Computed values

Calculations on BaFe2S3 (space group Pm) with r²SCAN and PBEsol+U yield a C11 of 52.9 GPa, a C12 of 27.7 GPa, a C13 of 26.2 GPa, a C22 of 106 GPa, a C23 of 30.1 GPa and a C33 of 60.7 GPa.
With r²SCAN, we obtain for AgScSe2 (space group P212121) a C11 of 87.9 GPa, a C12 of 43.2 GPa, a C13 of 49.4 GPa, a C22 of 92.4 GPa, a C23 of 57.7 GPa and a C33 of 105 GPa.
With r²SCAN, we obtain for ordered Mg0.75Cd0.25O (space group Pmn21) a C44 of 44.7 GPa, a C55 of 45.6 GPa and a C66 of 39.8 GPa.
Calculations on weberite-type Y3TaO7 (space group C2221) with r²SCAN yield a C44 of 104 GPa, a C55 of 98.3 GPa and a C66 of 77.5 GPa.